First-principles data

C₆H₈N₈O₈ in C2/m, pressurized to 3 GPa by HISS -> calculated lowest direct bandgap 2.014 eV
MgHg₅SeTe₅ in P3m1, -2.25% [11̄00] uniaxial strain by MS1 -> energy relative to the unstrained structure 2.149 meV/atom, uniaxial normal stress (compression negative) -0.941 GPa
RhTeBr in C2/m by PET-OMat-S+D3(BJ) (machine-learned potential) (remark: without LO-TO splitting) -> highest optical phonon frequency at Γ 235 cm⁻¹
CoNiCu in P3m1 by PBEsol+DMFT -> highest long-lived on-site d-electron moment in the paramagnetic (PM) phase 1.001 μB, highest instantaneous on-site magnetic moment of the d electrons 1.662 μB, mass enhancement m*/m 2.461
Fe₃Pt₈ in C2/m by LDA -> net spin moment 1.0 μB/atom
BaCuSO in Pmmm, -1.5% uniaxial strain along [001] by vdW-DF3-opt2 -> density of states within about 0.2 eV of the Fermi energy 0.404 states/eV per atom, avg. Fermi velocity vF 4.385 10⁵ m/s, energy relative to the unstrained structure 0.652 meV/atom, uniaxial normal stress (compression negative) -0.640 GPa
Ge₂HgS₂Te in P3̄m1, pressurized to 4.5 GPa by r2SCAN+rVV10 -> atomic volume 21 Å3/atom
Pt₃Pd₂In in Fddd, pressurized to 10 GPa by PBEsol+DMFT -> highest long-lived on-site d-electron moment in the paramagnetic (PM) phase 0.028 μB, highest instantaneous on-site magnetic moment of the d electrons 0.705 μB, mass enhancement m*/m 1.014